Formula	Symmetry	Theory	net magnetic moment μ [μB per atom]
SrBiI	P4/nmm	DFT-PBEsol	0.0
NiPV	P-62m	DFT-r2SCAN	0.5
KLaBi2O6	R3	DFT-r2SCAN	0.0
HfSe2	R-3m	optB86b-vdW	0.0